Mg2Nb16C9 (space group C2/m), close pair
functional: GGA-PBEsol
electronic density of states near the Fermi level (within about 0.4 eV): 0.528 states/eV per atom

hexagonal Co3 Ta4 (space group P6/mmm)
functional: GGA-PBEsol
electronic density of states near the Fermi level (within about 0.4 eV): 1.073 states/eV per atom

magnetite (Fe3O4) (space group Fd-3m), lead at the iron position (4-fold site), 4.17% Pb-doped
functional: r²SCAN
electronic density of states near the Fermi level (within about 0.4 eV): 0.498 states/eV per atom
spin polarization ratio near the Fermi energy: -98.65 %
total magnetic moment per cell: 108 μ_B
largest single-site spin moment (m_max): 3.956 μ_B

rhombohedral O9 Zn1 Zr8 (space group R3), pair in the far arrangement
functional: vdW-DF3-opt2
electronic density of states near the Fermi level (within about 0.4 eV): 0.372 states/eV per atom

hexagonal Al5 W1 (space group P6322), arsenic at the aluminum position (site 2 of 3), on 1 of 40 sublattice sites
functional: vdW-DF2
electronic density of states near the Fermi level (within about 0.4 eV): 0.225 states/eV per atom

monoclinic Al4 W1 (space group Cm), tin at the aluminum position (site 2 of 7), on 1 of 24 sublattice sites
functional: r2SCAN+SOC
electronic density of states near the Fermi level (within about 0.4 eV): 0.248 states/eV per atom

monoclinic Hf1 Si2 (space group C2/c)
functional: SG4
electronic density of states near the Fermi level (within about 0.4 eV): 0.263 states/eV per atom

β′-Mg9Si5, germanium at the silicon position (site 2 of 3), on 1 of 10 sublattice sites
functional: AM05
electronic density of states near the Fermi level (within about 0.4 eV): 0.131 states/eV per atom

triclinic P1 Sb1 (space group P-1), neutral antisite antimony on the phosphorus sublattice, 36-site supercell
functional: r2SCAN+D3(BJ)
remark: doubtful: the cells may differ in a second way, such as a distortion that only some of them made, so their differences needn't come from the stated change
electronic density of states near the Fermi level (within about 0.4 eV): 0.154 states/eV per atom

hexagonal Mo2 N3 Zr1 (space group P63/mcm)
functional: GGA-PBEsol
electronic density of states near the Fermi level (within about 0.4 eV): 0.444 states/eV per atom

Ta2WV3C6 (space group C2/m), neutral Ta vacancy, 24-atom cell
functional: HSEsol
electronic density of states near the Fermi level (within about 0.4 eV): 0.294 states/eV per atom

orthorhombic Ge2 Ir1 Ni3 (space group Pmc21)
functional: HSE
electronic density of states near the Fermi level (within about 0.4 eV): 0.232 states/eV per atom

triclinic Cs1 Hg1 (space group P-1), cadmium at the mercury position (9-fold site), on 1 of 16 sublattice sites
functional: GGA-PBEsol
electronic density of states near the Fermi level (within about 0.4 eV): 0.703 states/eV per atom

monoclinic Cr1 Nb2 Sb5 Ti8 (space group C2), bismuth at the antimony position (next to 2 Nb and 8 Ti), on 1 of 10 sublattice sites
functional: OFR2
electronic density of states near the Fermi level (within about 0.4 eV): 0.868 states/eV per atom

rhombohedral C5 Mo1 Si2 Ti2 (space group R3m), antimony at the silicon position (site 2 of 2), on 1 of 8 sublattice sites
functional: HSE12s
electronic density of states near the Fermi level (within about 0.4 eV): 0.210 states/eV per atom

monoclinic Hf5 In2 Nb1 (space group C2/m), zinc at the indium position, on 1 of 8 sublattice sites
functional: GGA-PBEsol
remark: doubtful: it relaxed to a cell whose proportions differ from the given one's by over 8%
electronic density of states near the Fermi level (within about 0.4 eV): 0.938 states/eV per atom

rhombohedral C1 Nb2 Sb1 (space group R-3m), neutral niobium vacancy, 28-site supercell
functional: r2SCAN+SOC
electronic density of states near the Fermi level (within about 0.4 eV): 0.522 states/eV per atom

CaF2-type PtAl2, antimony at the platinum position, on 1 of 16 sublattice sites
functional: optB88-vdW
electronic density of states near the Fermi level (within about 0.4 eV): 0.360 states/eV per atom

Ni3PdAu2Zn2 (space group Fmmm)
functional: WC
electronic density of states near the Fermi level (within about 0.4 eV): 1.012 states/eV per atom
spin polarization ratio near the Fermi energy: -32.43 %
largest single-site spin moment (m_max): 0.322 μ_B

PtBiSe (space group P213), Sb substituting for Bi, 1 in 8
functional: rev-vdW-DF2
electronic density of states near the Fermi level (within about 0.4 eV): 0.429 states/eV per atom

rhombohedral O6 Ta3 W1 (space group R3)
functional: r2SCAN+D3(BJ)
remark: doubtful: the cells may differ in a second way, such as a distortion that only some of them made, so their differences needn't come from the stated change
electronic density of states near the Fermi level (within about 0.4 eV): 0.513 states/eV per atom

Y2Rh5As2 (space group P4/mmm)
functional: r²SCAN
electronic density of states near the Fermi level (within about 0.4 eV): 0.519 states/eV per atom

tetragonal B2 Ti3 (space group P4/mbm), neutral titanium vacancy (12-fold site), 30-site supercell
functional: HSE
electronic density of states near the Fermi level (within about 0.4 eV): 0.624 states/eV per atom

CaTl3 (space group Pm-3m), neutral Tl-on-Ca antisite, 32-atom cell
functional: GGA-PBEsol
electronic density of states near the Fermi level (within about 0.4 eV): 0.514 states/eV per atom